First-principles data

1. (Ca, Hf)-codoped Al0.75Sc0.25N in the rocksalt structure (2.08% and 2.08% of cation sites, respectively), no applied stress, one SQS realization with cell contents Al34Sc12HfCaN48: r²SCAN+rVV10 (remark: this method missed its lab check) energy relative to the wurtzite phase 162.3 meV per formula unit
2. reaction WCl* + H* → W* + HCl* on Si-terminated tetragonal WSi2(112): harmonic transition-state theory on rev-vdW-DF2 (remark: this method missed its lab check on barriers; only an estimate, as no saddle converged) log10 of the forward rate constant in s⁻¹ (200 °C, per site at unit coverages) -16.0, log10 of the forward rate constant in s⁻¹ (300 °C, per site at unit coverages) -10.8, log10 of the forward rate constant in s⁻¹ (400 °C, per site at unit coverages) -7.1, log10 of the backward rate constant in s⁻¹ (300 °C, per site at unit coverages) 12.7